First-principles data

lithium hexafluorostannate in P321
functional: r2SCAN meta-GGA
E_f: -2.96 eV/atom

wolframite-type magnesium wolframate in P2/c, nickel substituting for magnesium, substituted fraction x = 1/8
functional: vdW-DF2
remark: doubtful: it includes the strain energy of another functional's geometry
substitution energy E_sub: 4.85 eV

Mn₂SSe₂ in R-3m, two-dimensional (2D) nanosheet, layer number N = 1
functional: rVV10
net spin moment: 1.51 μB/atom

Ag4SiSe4 in Cm, Pb substituting for Ag (site 2 of 3), 1 in 16
functional: PET-OMat-S (machine-learned potential)
substitution energy E_sub: -0.30 eV

VMo₃Se₄Te₄ in P1, neutral vacancy on the tellurium sublattice (site 3 of 4), 24-atom simulation cell
functional: DFT-LDA
average DOS within approximately ±0.4 eV of the Fermi level: 0.470 states/eV per atom
net spin magnetization integrated over the cell: 0.000 Bohr magnetons
largest local spin magnetic moment μ_spin: 0.000 Bohr magnetons

Pt₂K₄TeSe₃ in Cm
functional: r2SCAN meta-GGA
remark: doubtful
me*: 0.49 m_e

Cd₂RaAs₂ in P-3m1, (11-20) surface, 9.1 Å slab
functional: HSE06 hybrid DFT
surface formation energy: 0.52 J/m²

SnGe₈Si₃ in Pm, neutral vacancy on the silicon sublattice (site 3 of 3), 24 atoms per supercell, pure elements as reference
functional: HSE06 hybrid DFT
remark: doubtful: it includes the strain energy of another functional's geometry
ΔEf: 2.65 eV

cadmium iron oxide in I4₁/amd, neutral vacancy on the iron sublattice, 28-atom simulation cell
functional: TPSS
remark: doubtful: the run may have ended in a false, metastable or unconverged electronic or spin state
net spin magnetization integrated over the cell: 4 Bohr magnetons
largest local spin magnetic moment μ_spin: 3.860 Bohr magnetons

VNb₄TaC₃ in P3m1, germanium substituting for carbon (next to 3 Nb and 3 V), substituted fraction x = 1/12
functional: rev-vdW-DF2
average DOS within approximately ±0.4 eV of the Fermi level: 0.600 states/eV per atom

Pd₃Te in I-4
functional: MACE-MPA-0 (machine-learned potential)
cell volume per atom: 17.7 A^3/atom

RhIn5 in Pmma, neutral N interstitial, 24-atom cell
functional: r2SCAN meta-GGA
maximum change in position of a host atom: 0.374 Å

VBa₂PO₇ in Cm, neutral hydrogen interstitial, 33-atom simulation cell
functional: HSE06 hybrid DFT
calculated maximum bandgap in the neighbourhood of the Fermi energy: 3.181 eV
calculated energy gap between occupied and unoccupied states: 3.181 eV
net spin magnetization integrated over the cell: 1 Bohr magnetons
largest local spin magnetic moment μ_spin: 0.750 Bohr magnetons

AlAg₃ in R-3m, (11-20) surface, 5.8 Å slab
functional: DFT-LDA
calculated Eg: 0.00 eV

Ga₂CuAu₄ in Pbam
functional: r2SCAN+D3(BJ)-ATM
average DOS within approximately ±0.4 eV of the Fermi level: 0.281 states/eV per atom

MgNa₃HP₂O₈ in P-1, neutral vacancy on the phosphorus sublattice, 45-atom simulation cell
functional: r2SCAN meta-GGA
avg. 1NN radial relaxation around the defect (+ outward, − inward): -0.217 Å
maximum change in position of a host atom: 1.190 Å

Mo5RuIrAl in Pmm2, neutral Mo vacancy (site 1 of 3), 32-atom cell, from the pure elements
functional: r2SCAN-L
remark: doubtful: it includes the strain energy of another functional's geometry
ΔEf: 2.54 eV

Fe3PtPd2 in Pmmm, neutral Fe-on-Pt antisite, 36-atom cell
functional: r2SCAN meta-GGA
average DOS within approximately ±0.4 eV of the Fermi level: 0.676 states/eV per atom
spin polarisation near the Fermi level: -62.86 %
net spin magnetization integrated over the cell: 65.69 Bohr magnetons
largest local spin magnetic moment μ_spin: 3.312 Bohr magnetons

In₈N₃Sb₅ in Cm
functional: DFT (PBEsol)
average DOS within approximately ±0.4 eV of the Fermi level: 0.250 states/eV per atom

Pd2P in Fm-3m, Cu substituting for Pd, 1 in 16
functional: SCAN+rVV10
average DOS within approximately ±0.4 eV of the Fermi level: 0.601 states/eV per atom

BaMg2AgSi in I4mm, neutral Si-on-Ag antisite, 25-atom cell
functional: vdW-DF-cx
average DOS within approximately ±0.4 eV of the Fermi level: 0.387 states/eV per atom

ReUB₃ in P6₃/mmc, zirconium substituting for uranium, substituted fraction x = 1/12
functional: optB88-vdW
remark: doubtful: it includes the strain energy of another functional's geometry
substitution energy E_sub: -0.02 eV

wolframite-type MgMoO4 in P2/c, (001) surface, 9.8 Å film
functional: HSE06 hybrid DFT
surface formation energy: 0.74 J/m²

Rh₃W in P6₃/mmc, nickel substituting for tungsten, substituted fraction x = 1/6
functional: optB86b-vdW
average DOS within approximately ±0.4 eV of the Fermi level: 0.944 states/eV per atom
net spin magnetization integrated over the cell: 0.011 Bohr magnetons
largest local spin magnetic moment μ_spin: 0.006 Bohr magnetons